| Formula | Symmetry | Case | Theory | Remark | Result |
|---|---|---|---|---|---|
| MnRb2F5 | P4/mmm, No. 123 | - | PBEsol | not the ground state | average volume per atom 18.7 Å3/atom |
| SiO2 | P21/c, No. 14 | substitutional B on the Si site (site 3 of 4), 1 in 16 | PBEsol | - | net magnetic moment of the simulation cell (spin only) 1 μ_B; maximum site-projected spin moment 0.202 μ_B |
| Zn2HfMg | Fm-3m, No. 225 | substitutional Cd on the Mg site, 1 in 8 | LDA | doubtful: it includes the strain energy of another functional's geometry | substitution energy 0.33 eV |
| GaCoY(10-10) slab | P-62m, No. 189 | 11.9 Å film | HSE06 | - | theoretical bandgap 0.00 eV |
| Ti2WGe2 | P4/mbm | neutral N interstitial, 30-atom cell, from the pure elements | PET-MAD-S 1.6 (machine-learned potential) | - | formation energy -1.41 eV |
| Y5RuIn4 | P4/mmm | neutral In vacancy (12-fold site), 40-atom cell, from the pure elements | BEEF-vdW | doubtful: it includes the strain energy of another functional's geometry | formation energy 1.64 eV |
| Ga2Ir2ScMg | - | (11-20)-oriented film, about 9 Å thick | HISS | - | workfunction 4.46 eV |
| Ir8Pd | I4/mmm | (100) surface, 8.1 Å film | PBEsol+DMFT | - | max. long-lived d moment (PM state) 0.030 μ_B; maximum equal-time d-shell moment 0.836 μ_B; quasiparticle mass enhancement 1/Z 1.005 |
| ZnSn4 | Ccce | (010) surface, 11.8 Å film | HSE06 | - | theoretical bandgap 0.00 eV |
| RhPO5 | C2/c, No. 15 | neutral Rh vacancy, 28-atom cell | BEEF-vdW | - | electronic DOS in a window of about ±0.4 eV centered on the Fermi energy 0.449 states/eV per atom; spin polarization near the Fermi level -43.52 %; net magnetic moment of the simulation cell (spin only) 2.962 μ_B; maximum site-projected spin moment 0.690 μ_B |
| CdPbSe2(10-10) slab | P63mc, No. 186 | 11.0 Å film | rSCAN | - | electron affinity 3.93 eV |
| Nb2W | I4/mmm | (001) surface, 14.6 Å film | SG4 | - | surface energy per unit area 2.87 J/m^2 |